Simulation summary

Compound	Space group	System	experiment	Functional	Result
LaY3O6	Ia-3	interstitial Cl	-	r2SCAN, against HSE06's band edges	defect's donor level, below the conduction-band bottom 3.99 eV; defect's acceptor level, above the valence-band top 1.49 eV; defect's deepest level, from the nearer band edge 1.49 eV
defect chalcopyrite ZnGa$_2$S$_4$	-	-	-	derived from HSE06, and from the study of self-trapping (r2SCAN, with the carrier's self-interaction removed), with any spin-orbit correction	computed band gap, with any spin-orbit shift, less the depth of the self-trapped hole's level 2.80 eV
intermetallic Ti$_5$CuSn$_3$	P6$_3$/mcm, #193	(10-10)-oriented surface, slab: large	-	learned potential, on a structure that it relaxed and DFT didn't	adsorption energy of H by a learned potential, on a structure that it relaxed and DFT didn't -1.146 eV
Ba$_2$Ni$_5$Ge$_4$ (barium nickel germanide)	C2/m, #12	-	-	r²SCAN	formation energy -0.5 eV per atom
intermetallic PdAl$_3$	P2$_1$/m, #11	-	PdAl3 (phase not stated): density = 4.583 g/cm³ (X-ray)	r²SCAN	density 4.99 g/cm³; energy above competing phases 46 meV/atom; cohesive energy 4.18 eV/atom; states at Fermi level 0.28 per eV per atom
intermetallic K$_3$Au$_5$In	Imma, #74	(101)-oriented surface	-	r²SCAN	work function 2.6 eV
Ta5NbC4	C2/m	dilute Cu solute	-	r²SCAN	heat of solution of Cu 2.30 eV; heat of solution of Cu at saturation 2.30 eV; change of volume by one atom of Cu -2.2 Å³; excess of the heat at saturation over that from the element 0.00 eV
Ca$_2$GaPbN (calcium gallium lead nitride)	P2$_1$/m, #11	-	-	r²SCAN	volume 22 Å³ per atom
intermetallic HfPt$_6$Sn	P4/mmm, #123	-	-	r²SCAN	net magnetic moment 0.0 μB per atom
Ti5TaC3	C2/m	(130) surface	-	r²SCAN	surface energy 2.6 J/m²
4H-SiC	P6$_3$mc, #186	mercury-for-silicon substitution (HgSi)	-	the study of a defect (r2SCAN, against HSE06's band edges)	defect's formation energy in mid-gap, under the growth that favours it 6.24 eV; defect's formation energy in mid-gap on its cheapest site, under the growth that favours it 6.24 eV
intermetallic SrLa$_8$Ir$_4$	C2/m, #12	neutral missing iridium atom (VIr), Ir-rich limit	-	r²SCAN	formation energy 2.1 eV
BaSnS$_3$ (barium tin sulfide)	Pnma, #62	-	-	HSE	computed band gap 1.8 eV
Tl$_3$VSe$_2$S$_2$	Fmm2, #42	-	-	r2SCAN+rVV10	net magnetic moment 0.0 μB per atom
As$_2$Te	P-3m1, #164	-	-	r2SCAN+D4	formation energy 0.1 eV per atom
Sc$_3$InN$_2$ (scandium indium nitride)	P6$_3$/mmc, #194	beryllium at an interstitial site (Be$_\text{i}$)	-	r²SCAN	binding energy of one added Be atom -1.37 eV; volume that one added Be atom takes up 5.3 Å³; change of the cell's net moment with one Be atom added 0.00 μB